DFT results

Within GGA-PBE, Ta3Co8Al (space group C2/m, monoclinic) (at 1.5 GPa) is found to have a distance from tantalum to the furthest atom in its first coordination sphere of 2.813 Å and a volumetric change of -0.634 %.

Within GGA-PBE, TaNbAsP (space group Imm2, orthorhombic) (+1% biaxial strain in the (100) plane) is found to have a distance from tantalum to the furthest atom in its first coordination sphere of 2.646 Å and a (100) out-of-plane strain of -0.822 %.

Within r²SCAN, TaReS2Te2 (space group Imm2) (+1.5% biaxial strain in the (010) plane) is found to have a distance from tantalum to the furthest atom in its first coordination sphere of 2.401 Å and a (010) out-of-plane strain of -1.464 %.

Ta6NbC7 (space group Immm) (-2% biaxial strain in the (010) plane) was studied in r²SCAN, where its distance from tantalum to the furthest atom in its first coordination sphere equals 2.248 Å and its (010) out-of-plane strain equals 0.590 %.